Computed values

ordered Hf0.5Ti1.5P (I4mm, #107), V_Hf^0 defect, 30-atom cell / r²SCAN / average outward movement of the atoms coordinating the defect site: -0.018 Å / largest displacement of a host atom: 0.035 Å